Simulation summary

compound & system & functional & remark & quadrupole coupling C_Q of ¹⁷O [MHz] \\
\hline
low-density amorphous InGaZnO4 (4.75 g/cm³) & O atom (bonded to 4 In; 3.87 Å from the defect) at interstitial H (charge +1; as a hydroxyl; nearest metals In at 2.6 Å, In at 2.6 Å, In at 3.0 Å, Ga at 3.0 Å and Zn at 3.3 Å) & HSE06 on r2SCAN geometries & such values missed their lab check; a learned potential made the glass & 2.45 \\